DFT results

Ni2CuSn4 [R-3m], +1% biaxial strain in the (0001) plane; DFT-r2SCAN; D(E) averaged from about 0.2 eV below to about 0.2 eV above E_F: 0.328 states/eV per atom; ΔE vs. the undeformed cell: 1.891 meV atom⁻¹; avg. in-plane stress (+ = tension): 1.735 GPa